We ran r2SCAN ΔSCF on r2SCAN+rVV10 geometries on a C atom (bonded to 2 O, and to N and 2 Ta of the surface) of intact adsorbed CO2 on clean cubic TaN(100) in a distorted geometry (coverage 0.65 × 10¹⁴ cm⁻²) (remark: its lab check passed, but had no case like this; the thin slab distorts; the surface is metastable, as it has a lower form; the slab is probably too thin, so it may be 0.4 eV off; a bond of the surface opens) and found that its C 1s binding energy (referenced to the Fermi level, calibrated to one measured line) is 287.01 eV.

We ran PBEsol ΔSCF on r2SCAN+rVV10 geometries on a C atom (in C4H12N2Zr; bonded to 3 H and N; one of 4 alike) of the adsorbed product of the step O-H* + O-Zr(NMe2)3* → (O)2Zr(NMe2)2* + HNMe2 (earlier: Zr(NMe2)4 binds at O-H and loses NMe2 as HNMe2) on hydroxylated m-HfO2(-111) with terminal and bridging OH coverages of 2.3 and 2.3 nm⁻² (coverage 0.76 × 10¹⁴ cm⁻²) (remark: its lab check passed, but had no case like this; the product may have lower forms) and found that its C 1s binding energy (referenced to the vacuum level of the adsorbate-free surface, calibrated to one measured line) is 290.45 eV.

We ran HSE06 ΔSCF on r2SCAN+rVV10 geometries on a C atom (in CO; bonded to O, and to C and Si of the surface) of reacted CO (turned into C2H3O (with CH3 from the slab, on Si)) on amorphous SiO2 slab with 2.1 –OSiMe3/nm² and 2.1 OH/nm² on its surface (coverage 0.69 × 10¹⁴ cm⁻²) (remark: its lab check passed, but had no case like this; one small patch, and a learned potential made the glass; the surface is metastable, as it has a lower form; other products may be lower; less sure, as electrons probably drifted into a level that the hole pulls down) and found that its C 1s binding energy (referenced to the vacuum level of the adsorbate-free surface, calibrated to one measured line) is 291.76 eV.

When a C atom (in C6H14N; bonded to 3 H and C; one of 4 alike) of the adsorbed product of the step SiH3* → SiH2* + H* (earlier: SiH3(NiPr2) dissociates at its bond to NiPr2) on clean anatase TiO2(101) surface (coverage 0.86 × 10¹⁴ cm⁻²) is calculated with HSE06 ΔSCF on r2SCAN+rVV10 geometries (remark: its lab check passed, but had no case like this; the product may have lower forms), the C 1s binding energy (referenced to the vacuum level of the adsorbate-free surface, calibrated to one measured line) is 289.63 eV.

When a C atom (in a molecule with no bond to the surface; bonded to 2 C; one of 2 alike) of intact adsorbed 3-hexyne on hydroxylated α-Al2O3(0001), with 15.3 bridging OH per nm² (coverage 0.73 per nm²) is calculated with r2SCAN ΔSCF on r2SCAN+rVV10 geometries, the C 1s binding energy (referenced to the vacuum level of the adsorbate-free surface, calibrated to one measured line) is 289.11 eV.

We ran PBEsol ΔSCF on r2SCAN+rVV10 geometries on a C atom (in C3H9Si; bonded to 3 H and Si; one of 3 alike) of reacted SiHMe3 (split into C3H9Si (on Pt) and H (on Pt)) on uncovered (111) face of platinum (coverage 0.94 × 10¹⁴ cm⁻²) (remark: its lab check passed, but had no case like this; other products may be lower) and found that its C 1s binding energy (referenced to the Fermi level, calibrated to one measured line) is 282.98 eV.

We ran r2SCAN ΔSCF on r2SCAN+rVV10 geometries on a C atom (bonded to 2 C and N) of intact adsorbed aniline on (0001) surface of AlN with three fluorine atoms for every four outermost aluminum atoms (coverage 1.00 × 10¹⁴ cm⁻²) (remark: its lab check passed, but had no case like this; the slab has an unscreened polarization field; the slab's own field lowers the top's lines by roughly 0.55 eV against the substrate's; a bond of the surface opens) and found that its C 1s binding energy (referenced to the vacuum level of the adsorbate-free surface, calibrated to one measured line) is 292.73 eV.

When a C atom (in C2H5; bonded to 2 H and C, and to Si of the surface) of reacted AlEt3 (split into C4H10AlCl (with Cl from the slab, with no bond to the surface) and C2H5 (on Si)) on (100)-oriented Si0.5Ge0.5 in the 2×1 dimer reconstruction with one chemisorbed Cl at every dimer atom (coverage 0.82 × 10¹⁴ cm⁻²) is calculated with PBEsol ΔSCF on r2SCAN+rVV10 geometries (remark: its lab check passed, but had no case like this; one random arrangement of the alloy; other products may be lower), the C 1s binding energy (referenced to the vacuum level of the adsorbate-free surface, calibrated to one measured line) is 289.30 eV.

When a surface C atom (bonded to 3 Si, and to C of the adsorbate; 0.1 Å above the adsorbate-free surface's top heavy atom) beside intact adsorbed acetic acid on clean 4H-SiC(11-20) surface (coverage 0.93 × 10¹⁴ cm⁻²) is calculated with PBEsol ΔSCF on r2SCAN+rVV10 geometries (remark: at best metastable, as a reacted form is lower), the C 1s binding energy (referenced to the vacuum level of the adsorbate-free surface, calibrated to one measured line) is 289.21 eV and the ΔEB(C 1s) relative to the substrate line is 1.11 eV.

We ran HSE06 ΔSCF on r2SCAN+rVV10 geometries on a C atom (bonded to 3 H and C) of intact adsorbed acetic acid on (2×2) adatom and rest-atom reconstruction of bare Si(111) (coverage 0.65 × 10¹⁴ cm⁻²) (remark: the real surface's full reconstruction is left out; at best metastable, as a reacted form is lower; a bond of the surface opens) and found that its C 1s binding energy (referenced to the vacuum level of the adsorbate-free surface, calibrated to one measured line) is 289.65 eV.

We ran r2SCAN ΔSCF on r2SCAN+rVV10 geometries on a C atom (in C4F5; bonded to F and 2 C, and to N of the surface) of reacted octafluorocyclobutane (split into C4F5 (on N and Si) and 3 × F (on Si)) on bare β-Si3N4 (0001) surface (coverage 0.67 × 10¹⁴ cm⁻²) (remark: its lab check passed, but had no case like this; the surface is metastable, as it has a lower form; other products may be lower) and found that its C 1s binding energy (referenced to the vacuum level of the adsorbate-free surface, calibrated to one measured line) is 294.97 eV.

When a C atom (in C5H7O2; bonded to H and 2 C) of reacted acetylacetone (enol) (split into C5H7O2 (on Zr) and H (on O)) on hydroxyl-covered monoclinic ZrO2(001) with a bridging OH density of 7.5 × 10¹⁴ cm⁻² (coverage 0.93 × 10¹⁴ cm⁻²) is calculated with HSE06 ΔSCF on r2SCAN+rVV10 geometries (remark: its lab check passed, but had no case like this; other products may be lower), the C 1s binding energy (referenced to the vacuum level of the adsorbate-free surface, calibrated to one measured line) is 288.98 eV.

When a C atom (bonded to 2 C and Si) of intact adsorbed SiPh(OMe)3 on uncovered (111) face of copper (coverage 0.67 × 10¹⁴ cm⁻²) is calculated with r2SCAN ΔSCF on r2SCAN+rVV10 geometries (remark: its lab check passed, but had no case like this), the C 1s binding energy (referenced to the Fermi level, calibrated to one measured line) is 284.19 eV.

We ran RPBE ΔSCF on r2SCAN+rVV10 geometries on a C atom (bonded to 3 H and C; one of 2 alike) of intact adsorbed SiH3(NEt2) on Ru(0001) surface with a monolayer of hydrogen adsorbed at fcc hollow sites (coverage 0.99 × 10¹⁴ cm⁻²) (remark: its lab check passed, but had no case like this; the hole is probably overscreened in this small cell) and found that its C 1s binding energy (referenced to the Fermi level, calibrated to one measured line) is 284.87 eV.

When a C atom (bonded to 3 H and N; one of 6 alike) of intact adsorbed ZrCp(NMe2)3 on clean NiSi(010) (Pnma setting, b the shortest axis) (coverage 0.44 × 10¹⁴ cm⁻²) is calculated with r2SCAN ΔSCF on r2SCAN+rVV10 geometries (remark: its lab check passed, but had no case like this; the thin slab distorts; the surface is metastable, as it has a lower form; partly dissociated, with a bond stretched by over 18%; a charge-transfer final state, so the main line may lie higher), the C 1s binding energy (referenced to the Fermi level, calibrated to one measured line) is 286.09 eV.

When a C atom (bonded to 3 H and C; one of 4 alike) of intact adsorbed SiH3(NiPr2) on clean Ge(100)-p(2×2) with buckled dimers (coverage 0.78 × 10¹⁴ cm⁻²) is calculated with r2SCAN ΔSCF on r2SCAN+rVV10 geometries (remark: its lab check passed, but had no case like this), the C 1s binding energy (referenced to the vacuum level of the adsorbate-free surface, calibrated to one measured line) is 290.10 eV.